Simulation summary

Within transition-state theory on PBEsol with r2SCAN+rVV10's prefactor, Ta₁ on 3% biaxially strained (tensile) graphene (remark: the same calculation in r2SCAN+rVV10 missed its lab check on barriers; a closer site of lower spin may have been missed; assumes that the spin changes freely along the path) is found to have a jump rate per path along the easiest diffusion direction at 25 °C of 0.0022 s⁻¹, a jump rate per path along the easiest diffusion direction at 100 °C of 2.5 s⁻¹, a jump rate per path along the easiest diffusion direction at 250 °C of 7500 s⁻¹ and a jump rate per path along the easiest diffusion direction at 400 °C of 640000 s⁻¹.
a single Ta atom adsorbed on the Pt(111) surface at a biaxial tensile strain of 1.5% was studied in transition-state theory on r2SCAN+rVV10 with PBEsol's prefactor (remark: not checked against measurements; the slab's magnetism may be an artefact), where its jump rate per path along the easiest diffusion direction at 25 °C equals 2.4e+06 s⁻¹, its jump rate per path along the easiest diffusion direction at 100 °C equals 4.1e+07 s⁻¹, its jump rate per path along the easiest diffusion direction at 250 °C equals 1e+09 s⁻¹ and its jump rate per path along the easiest diffusion direction at 400 °C equals 6.3e+09 s⁻¹.
a single Ta atom adsorbed on the Ni(111) surface at a biaxial tensile strain of 1.5% was studied in transition-state theory on RPBE (remark: not checked against measurements), where its jump rate per path along the easiest diffusion direction at 25 °C equals 2.2e+10 s⁻¹ and its jump rate per path along the easiest diffusion direction at 100 °C equals 5.6e+10 s⁻¹.
Within transition-state theory on PBEsol, Os/Rh(111) (single adatom) (remark: the same calculation in r2SCAN+rVV10 missed its lab check on barriers; functionals disagree on its spin) is found to have a jump rate per path along the easiest diffusion direction at 25 °C of 1.1e+06 s⁻¹, a jump rate per path along the easiest diffusion direction at 100 °C of 2.1e+07 s⁻¹, a jump rate per path along the easiest diffusion direction at 250 °C of 6.4e+08 s⁻¹ and a jump rate per path along the easiest diffusion direction at 400 °C of 4.3e+09 s⁻¹.